Calculated properties

HLE16 predicts that Sb replacing Te in a sheet of ZrTeS4 (1 out of 6) has an electron work function of 7.54 eV.
r2SCAN gives a (100) surface slab of hafnium(IV) oxide (approx. thickness 7 Å, Se instead of the outermost O) (remark: doubtful) an electron work function of 3.97 eV.
HSE06 gives the (110) surface of tetragonal GaRh2Ta (P4/mmm) (thickness t = 6.1 Å) an electron work function of 4.48 eV.
r2SCAN predicts that the (10-10) surface of hexagonal Ga3Co2Ti3 (P-62m) (thickness t = 22.8 Å) has an electron work function of 4.07 eV.
r²SCAN+rVV10 gives the (110) surface of tetragonal NiPd3PtFe5 (P4mm) (thickness t = 7.5 Å) an electron work function of 4.64 eV.
LDA predicts that the (001) surface of tetragonal PtNi (I4_1/amd) (thickness t = 3.8 Å) has an electron work function of 5.84 eV.
r2SCAN gives the (001) surface of orthorhombic Cu5AuPt6 (Immm) (thickness t = 11.6 Å) an electron work function of 5.28 eV.
rMGGAC gives the (010) surface of TaNb2W2Si10 (Fmmm) (8.0 Å film) an electron work function of 4.36 eV.
r2SCAN gives a (110) film of Ba2MgAu (about 8 Å thick (on the ordered crystal's own axes), with Ag for the outermost Au) an electron work function of 2.38 eV.
r²SCAN+SOC gives the (100) surface of orthorhombic Ga6Mg2Ba (Immm) (thickness t = 4.3 Å) an electron work function of 3.15 eV.
PBEsol predicts that the (110) surface of monoclinic Ta2TiSe4 (C2/m) (thickness t = 13.1 Å) has an electron work function of 4.39 eV.
HSE06 gives the (010) surface of orthorhombic PdPtLa2Mg4 (Amm2) (thickness t = 8.5 Å) an electron work function of 3.23 eV.
HSE06 predicts that the (110) surface of tetragonal AlRh2Nb (P4/mmm) (thickness t = 4.1 Å) has an electron work function of 4.44 eV.
WC predicts that the (10-10) surface of trigonal Al3RhRu2 (P-3m1) (thickness t = 18.2 Å) has an electron work function of 4.37 eV.
HSE06 predicts that the (10-10) surface of NiAl5 (P-3m1) (7.3 Å film) has an electron work function of 4.31 eV.
PBEsol gives the (001) surface of orthorhombic Sc2SbSe (Pnma) (thickness t = 6.7 Å) an electron work function of 2.20 eV.
r²SCAN+rVV10 gives the (100) surface of tetragonal MoV2O6 (P4_2/mnm) (thickness t = 7.0 Å) an electron work function of 5.93 eV.
PBEsol predicts that a (010) film of BaSi2 (about 8 Å thick, with La for the outermost Ba) has an electron work function of 3.96 eV.
r2SCAN predicts that the (100) surface of Hf2Nb3TiC6 (C2/m) (9.5 Å film) has an electron work function of 3.55 eV.
rVV10 predicts that an ultrathin sheet of monoclinic Pd3PtSe8 (C2/m) (2-layer) has an electron work function of 5.18 eV.
HSE06 predicts that a (110) film of MgAuSb (about 11 Å thick (on the ordered crystal's own axes), with Zn for the outermost Mg) has an electron work function of 4.33 eV.
r²SCAN+D3(BJ) gives As replacing Te in a sheet of MoSeTe (1 out of 12) (remark: doubtful) an electron work function of 5.21 eV.
EV93 predicts that the (100) surface of Zr3GeO (Cmcm) (3.5 Å film) has an electron work function of 2.95 eV.
MS1 gives the (100) surface of orthorhombic NiZrSi (Imm2) (thickness t = 9.8 Å) an electron work function of 4.16 eV.
MS-PBEl gives the (110) surface of cubic LaN2 (Fm-3m) (thickness t = 8.1 Å) (remark: doubtful: the cells may differ in a second way, such as a distortion that only some of them made, so their differences needn't come from the stated change) an electron work function of 1.62 eV.
PBEsol gives a (110) surface slab of AlZr3N (approx. thickness 10 Å, Zn instead of the outermost Al) an electron work function of 3.23 eV.
HSE06 gives the (100) surface of tetragonal Au3Pd4Sc (I4/mmm) (thickness t = 4.1 Å) an electron work function of 4.90 eV.
r2SCAN predicts that the (110) surface of cubic SnOsNbLi (F-43m) (thickness t = 6.7 Å) has an electron work function of 3.95 eV.
MS0 gives the (100) surface of tetragonal AgLaO (P4/nmm) (thickness t = 12.0 Å) (remark: doubtful) an electron work function of 2.14 eV.
rMS-RPBEl predicts that the (100) surface of orthorhombic CrCoAs2 (Pmn2_1) (thickness t = 5.2 Å) has an electron work function of 4.30 eV.
vdW-DF3-opt1 predicts that a (001) surface slab of Sn2In (approx. thickness 7 Å, Pb instead of the outermost Sn) has an electron work function of 3.77 eV.
HSE03 predicts that the (100) surface of tetragonal Ca4Sr8Ba (I4/m) (thickness t = 22.1 Å) has an electron work function of 2.58 eV.